Computed values

| Formula | System | Method | Remark | net areal density of Pt atoms added per cycle at 400 °C [atoms/nm²] |
|---|---|---|---|---|
| thermal ALD of Pt on Pt(111) from Pt(acac)2, then HI, then H2 | doses: 10 Pa for 2 s then 100 Pa for 10 s then 100 Pa for 10 s, with 5 s purges, acac: acetylacetonate | a mean-field microkinetic model on optB88-vdW//rev-vdW-DF2 (worse than guessing on published processes) | this model missed its lab check; the model has no sink for the precursor's carbon, so any that stays limits growth; unlimited, CVD-like growth from an endless supply of gas, with solid C favoured | 3.6 |